formula	space group	case	theory	remark	result	observed
MoSi2C3	Imm2	-	DFT-PBEsol	without LO-TO splitting	highest phonon wavenumber at q = 0 (without LO–TO splitting) 771 cm⁻¹	-
rhombohedral BaSb$_2$Al$_2$O$_7$	R32	+2.4% uniaxial strain parallel to [11$\bar{2}$0]	DFT-r2SCAN	-	unit cell dimension c 23.89 angstrom; ρ 4.351 g/cm³; mean nearest-neighbour (NN) spacing 1.873 angstrom; distance from aluminum to the closest atom in its first coordination shell 1.715 angstrom; maximum first-shell bond length around aluminum 1.775 angstrom; ⟨ε$_⊥$⟩ -0.715 %	-
trigonal Ti$_3$W$_3$Al$_2$C$_4$	P3m1	-	DFT-r2SCAN	-	ρ 9.060 g/cm³; mean nearest-neighbour (NN) spacing 2.225 angstrom; lattice parameter a 3.003 angstrom; unit cell dimension c 18.70 angstrom; mean W-site bond distance (CN = 3) 2.117 angstrom	-
NiAs-type MgTe	P6$_3$/mmc	+4.5% shear deformation between [1$\bar{1}$00] and [11$\bar{2}$0]	DFT-r2SCAN	-	static k value 18.7	unstrained MgTe (β, wurtzite, P63mc): static permittivity = 6.1
orthorhombic RuCu$_3$	Cmmm	-	DFT-r2SCAN	-	room-temperature resistivity 6.2 μΩ·cm	-
triclinic BeCu$_2$SnSeS$_3$	P1	at a pressure of 10 GPa	PET-MAD-S 1.6 (machine-learned potential)	without LO-TO splitting	highest phonon wavenumber at q = 0 (without LO–TO splitting) 610 cm⁻¹	-
orthorhombic ZrMoSi	Pnma	-	DFT-r2SCAN	-	density of states within about 0.4 eV of the Fermi energy 0.431 states/eV per atom; G$_{Hill}$ 107.3 GPa; Young's modulus E in the Hill approximation 270.4 GPa; Poisson's ratio (Voigt–Reuss–Hill average) 0.260; longitudinal wave speed c$_L$ in a polycrystal 6.843 km s⁻¹; transverse acoustic velocity v$_T$ in polycrystalline form 3.898 km s⁻¹	-
HgTl2PbBr4	C2/m	-	GW (G₀W₀@r2SCAN)	-	theoretical lowest direct band-gap energy E$_{dir}$ 3.551 eV	-
tetragonal Cs$_2$SbOF$_5$	I4mm	-	SevenNet-l3i5 (machine-learned potential)	-	average volume per atom 23.2 A^3/atom	-
monoclinic Th$_3$Te$_3$H$_3$IBr$_2$	Cm	lattice fixed to that of Th$_3$Se$_3$H$_3$IBr$_2$	MS0	-	theoretical bandgap energy 2.09 eV	-
monoclinic NbNi$_2$Si$_3$	Cm	-	MS-B86bl	-	density of states within about 0.4 eV of the Fermi energy 0.380 states/eV per atom	-
orthorhombic Ag$_5$Zn	Pmmm	-	AM05	doubtful: it includes the strain energy of another functional's geometry	formation enthalpy -0.02 eV per atom	-